DFT results

We ran r2SCAN+rVV10 on the reaction B2H6(g) → BH3* + BH3(g) (dissociative adsorption) at two neighbouring top atoms (bare Si and bare Si) on otherwise hydrogen-covered silicon (111) surface (1.15 nm² cell) (remark: the saddle covers only part of the step) and found that its zero-point correction to the activation barrier (from the adsorbed state) is -0.10 eV and its zero-point correction to the transition-state energy (relative to the separated reactants) is -0.10 eV.